Computed values

[r2SCAN+rVV10] Sr6As2PSe (P2_1/c): field gradient Vzz (As) = -5.28 ×10²¹ V/m², field gradient's asymmetry (As) = 0.76, quadrupole coupling size (As) = 39.7 MHz, highest NQR line (As) = 21.7 MHz, field gradient Vzz (P) = 2.75 ×10²¹ V/m², field gradient's asymmetry (P) = 0.79
[r2SCAN+rVV10] cotunnite-type SnCl2 (Pnma): field gradient Vzz (Sn) = -8.10 ×10²¹ V/m², field gradient's asymmetry (Sn) = 0.67
[r2SCAN+rVV10] AuRuTe4 (P2/m): field gradient Vzz (Ru) = 3.54 ×10²¹ V/m², field gradient's asymmetry (Ru) = 0.64, quadrupole coupling size (Ru) = 39.4 MHz, highest NQR line (Ru) = 11.1 MHz
[r2SCAN+rVV10] LiAg3TiSe4 (P-43m): field gradient Vzz (Li) = 0.00 ×10²¹ V/m², field gradient Vzz (Ag) = -3.43 ×10²¹ V/m², field gradient's asymmetry (Ag) = 0.00, field gradient Vzz (Ti) = 0.00 ×10²¹ V/m², field gradient Vzz (Se) = -3.32 ×10²¹ V/m², field gradient's asymmetry (Se) = 0.00
[r²SCAN] Ba2In2Sn (C2/m): field gradient Vzz (Sn) = -9.31 ×10²¹ V/m², field gradient's asymmetry (Sn) = 0.21
[r²SCAN] Cu2SBr2 (C2/m): field gradient Vzz (S) = 16.7 ×10²¹ V/m², field gradient's asymmetry (S) = 0.25, quadrupole coupling size (S) = 28.1 MHz, highest NQR line (S) = 14.2 MHz
[r2SCAN+rVV10] BaSrRhGa (R3m): field gradient Vzz (Ba) = -9.41 ×10²¹ V/m², field gradient's asymmetry (Ba) = 0.00, quadrupole coupling size (Ba) = 53.7 MHz, highest NQR line (Ba) = 26.8 MHz, field gradient Vzz (Sr) = -2.12 ×10²¹ V/m², field gradient's asymmetry (Sr) = 0.00
[r2SCAN+rVV10] Li4CuI5 (R3m): field gradient Vzz (Cu) = -0.50 ×10²¹ V/m², field gradient's asymmetry (Cu) = 0.00, quadrupole coupling size (Cu) = 2.66 MHz, highest NQR line (Cu) = 1.33 MHz
[r²SCAN] Zr6CON (P4_2nm): field gradient Vzz (C) = 0.58 ×10²¹ V/m², field gradient's asymmetry (C) = 0.53, field gradient Vzz (O) = 0.41 ×10²¹ V/m², field gradient's asymmetry (O) = 0.36, quadrupole coupling size (O) = 0.251 MHz, highest NQR line (O) = 0.073 MHz
[r²SCAN] SrAuF6 (P-1): field gradient Vzz (Sr) = -5.82 ×10²¹ V/m², field gradient's asymmetry (Sr) = 0.31, quadrupole coupling size (Sr) = 42.9 MHz, highest NQR line (Sr) = 7.10 MHz
[r²SCAN] SrPt5Ge3 (Cmcm): field gradient Vzz (Sr) = -0.99 ×10²¹ V/m², field gradient's asymmetry (Sr) = 0.08, quadrupole coupling size (Sr) = 7.30 MHz, highest NQR line (Sr) = 1.22 MHz
[r²SCAN] V4CrGa (C2/m): field gradient Vzz (Cr) = 3.11 ×10²¹ V/m², field gradient's asymmetry (Cr) = 0.36, quadrupole coupling size (Cr) = 11.3 MHz, highest NQR line (Cr) = 5.76 MHz, field gradient Vzz (Ga) = 1.02 ×10²¹ V/m², field gradient's asymmetry (Ga) = 0.46
[r²SCAN] Hf4Rh2In5 (P2/m): field gradient Vzz (Rh) = 10.6 ×10²¹ V/m², field gradient's asymmetry (Rh) = 0.46
[r²SCAN] YSc3 (P6_3/mmc): field gradient Vzz (Y) = 0.54 ×10²¹ V/m², field gradient's asymmetry (Y) = 0.00, field gradient Vzz (Sc) = -0.10 ×10²¹ V/m², field gradient's asymmetry (Sc) = 0.91, quadrupole coupling size (Sc) = 0.534 MHz, highest NQR line (Sc) = 0.104 MHz
[r2SCAN+rVV10] Fr5NaBr6 (C2/m): field gradient Vzz (Na) = 0.25 ×10²¹ V/m², field gradient's asymmetry (Na) = 0.07, quadrupole coupling size (Na) = 0.636 MHz, highest NQR line (Na) = 0.318 MHz
[r2SCAN+rVV10] YZnInSe3 (Pnma): field gradient Vzz (Y) = 3.30 ×10²¹ V/m², field gradient's asymmetry (Y) = 0.06, field gradient Vzz (Zn) = -3.05 ×10²¹ V/m², field gradient's asymmetry (Zn) = 0.27, quadrupole coupling size (Zn) = 8.99 MHz, highest NQR line (Zn) = 2.66 MHz